Computed values

Calculations on the reaction SiF4(g) → SiF3* + F* (dissociative adsorption; the two halves go to the two atoms of one dimer) at whichever two nearby dimer atoms give the lowest path (bare Ge and bare Ge) on clean (001) surface of germanium with 2×1 periodicity (A = 2.56 nm² per surface cell) with transition-state theory on HSE06-D3(BJ)//r²SCAN+rVV10 (remark: r2SCAN+rVV10 missed its lab check on barriers) yield a log10 of the number of barrier crossings per second per free site from the gas at 1 Torr, 300 °C of -2.7, a log10 of the number of barrier crossings per second per free site from the gas at 1 Torr, 400 °C of -2.0, a log10 of the number of barrier crossings per second per free site from the gas at 1 Torr, 500 °C of -1.5, a log10 of the surface reaction rate constant in s⁻¹, starting from the adsorbed state, at 300 °C of 4.3, a log10 of the surface reaction rate constant in s⁻¹, starting from the adsorbed state, at 400 °C of 5.3 and a log10 of the surface reaction rate constant in s⁻¹, starting from the adsorbed state, at 500 °C of 6.1.
With transition-state theory on r²SCAN+rVV10, we obtain for the etch step (*CH2)2(*O)SiF + H(g) → (*CH2)2SiF• + *OH (H• breaking the Si-O back bond, from the O side; CH2 in place of two of the site's O neighbours) on hydroxylated α-cristobalite SiO2(101) (4.9 OH/nm², single silanols) (simulation cell of 1.63 nm²) (remark: this method missed its lab check on barriers; a lower path may exist; semilocal DFT tends to lower or remove radicals' barriers) a decadic logarithm of the barrier-crossing frequency per vacant site in s⁻¹ from the gas at 1 Torr and 25 °C of -22.0, a decadic logarithm of the barrier-crossing frequency per vacant site in s⁻¹ from the gas at 1 Torr and 250 °C of -10.3 and a decadic logarithm of the barrier-crossing frequency per vacant site in s⁻¹ from the gas at 1 Torr and 600 °C of -4.1.